crystal	symmetry	case	theory	remark	result
amorphous InGaZnO4 of low density (5.53 g/cm³)	-	O atom (of a hydroxyl; neighbours In at 2.19 Å (which has 6 O), In at 2.20 Å (6 O), Zn at 2.27 Å (4 O); H at 0.981 Å; 0.98 Å from the defect) at interstitial H (charge +1; as a hydroxyl; nearest metals In at 2.6 Å, In at 2.6 Å, Zn at 2.8 Å, Ga at 3.0 Å and Ga at 3.0 Å)	r2SCAN ΔSCF	a learned potential made the glass; without the cell's charged background, about 0.2 eV higher per unit of positive charge	core-level O 1s binding-energy shift (relative to its element's mean in the defect-free film) 1.77 eV
thermal ALD cycle RuOF4 / purge / Al(CH3)3 / purge for Ru on Ru(0001)	-	doses: 10 Pa for 2 s then 100 Pa for 10 s, with 5 s purges	a mean-field microkinetic model on r2SCAN+rVV10//rev-vdW-DF2 (worse than guessing on published processes)	this model missed its lab check; no growth of Ru, with solid C favoured; that may be false, as this functional puts deposition too far uphill; not yet steady	net Ru growth per cycle (200 °C) 0.00 atoms/nm²
bare tungsten(110)	-	reaction [C2H3O2]* + Mo(C6H6)2 → [C2H3O2]Mo(C6H6)* + C6H6 at a full inhibitor layer of acetic acid (bound by AcOH → C2H3O2* + ½ H2; 7.4 per nm²), 1.48 nm² cell	rev-vdW-DF2//r2SCAN+rVV10	not checked against measurements; a lower path may exist; from a constrained structure, not a true saddle	activation barrier (from the adsorbed state) 2.63 eV
gaseous MnMe	-	name: methylmanganese	PBE0-D3(BJ)//ωB97X-D3(BJ)	the quintet is spin-contaminated, so the true gap may differ much; a ground state's spin is unsure	electronic energy of the quintet relative to the septet 0.15 eV
amorphous SiO2 with 4.1 OH per nm²	-	band of the Si-O stretch of OH bonded to Si (mixed with the bend of OH bonded to Si; the higher in wavenumber of 2 such; one mode per cell) at the reacting site before the step O-SiHCl2* + H2O → O-SiHCl(OH)* + HCl (earlier: SiHCl3 binds at O-H and loses Cl as HCl), 1.5 nm² cell	rev-vdW-DF2	one small patch, and a learned potential made the glass	mean length of the stretching bonds 1.604 Å
clean Si(001)-2×1, strained by +1.5% in its plane	-	reaction Ge2H6(g) → GeH3* + GeH3* (dissociative adsorption; the two halves go to facing atoms of two dimer rows) at whichever two nearby dimer atoms give the lowest path (bare Si and bare Si), 2.44 nm² cell	RPBE//r2SCAN+rVV10	not checked against measurements	adsorption energy before reaction (negative if bound) 0.13 eV; reaction energy (from the separated reactants to the product, at the best site found) -1.82 eV
fluorinated monoclinic HfO2(-111), with 18.3 F per nm²	-	intact adsorbed SiMe3(NMe2), coverage 0.76 per nm²	r2SCAN on r2SCAN+rVV10 geometries	the surface is metastable, as it has a lower form; a bond of the surface opens	shift of the vacuum level by the adsorbate (relative to the adsorbate-free surface) -2.15 eV
Ge	Fd-3m, cubic	Sn substituting for Ge at an extrinsic stacking fault (ESF) on (111), charge 0, relative to its site in the bulk	PBEsol on rescaled r2SCAN geometries (VASP)	not checked against measurements	site energy (1.2 Å from the fault's middle, in cubic stacking) -0.011 eV; site energy (2.0 Å from the fault's middle, in hexagonal stacking) -0.026 eV; site energy (4.5 Å from the fault's middle, in hexagonal stacking) -0.027 eV
amorphous Si3N4 surface with 4.3 NH2 nm⁻² and 4.3 NH nm⁻²	-	reaction Mo(MeCp)(CO)2(NO) → Mo(MeCp)(CO)(NO)* + CO (Mo(MeCp)(CO)2(NO) = dicarbonyl(methylcyclopentadienyl)(nitrosyl)molybdenum) at a full inhibitor layer of acetic acid (bound by AcOH + NH2* → C2H3O2* + NH3; 4.3 per nm²), less one molecule per cell,, 1.16 nm² cell, gas at 10 Pa	transition-state theory on rev-vdW-DF2//r2SCAN+rVV10	not checked against measurements; its edge-sharing tetrahedra may be unusually reactive; one patch of a glass that a learned potential made; the slab has a lower form; with estimated vibrations	log10 of the rate constant of the reaction from the adsorbed state in s⁻¹ (250 °C) -5.9
gaseous PO(OMe)⁺	-	doublet, cation of: methoxooxophosphorus	ωB97X-D3(BJ)	-	shortest P-O distance (center to ligand) 1.451 Å; longest P-O distance (center to ligand) 1.520 Å; O-P-O angle 124 degrees
[RuF2(H2O)4]²⁺ complex in water	-	octahedral, triplet	ωB97M-V/SMD//B3LYP-D4 with no outer waters	-	intrinsic atomic orbital charge on Ru 1.85 e; mean intrinsic atomic orbital charge per F ligand -0.51 e; mean intrinsic atomic orbital charge per water ligand 0.29 e; intrinsic atomic orbital charge on the most positive H 0.467 e; spin population on Ru 1.64